Calculated properties

Calculations on FeTiReO7 in R3 with r2SCAN+U yield a volume of 18.6 Å³ per atom.